Simulation summary

Calculations on ordered Zn2Sn0.5Ge0.5O4 [#12] with HSE yield a calculated minimum direct band gap of 3.023 eV and a median ħω of optical transitions of 11.51 eV.
Calculations on Cu4PbSiS4Se2 [#8] (-3.6% biaxial strain in the (001) plane) with SevenNet-0 (machine-learned potential) yield an average volume per atom of 20.0 Å3/atom.